| Compound | Symmetry | Functional | Lattice thermal conductivity at room temperature from the Slack model [W/(m·K)] |
|---|---|---|---|
| Pb7BeTi8O24 | Pm | Slack's formula on r2SCAN's elastic constants | 1.9 |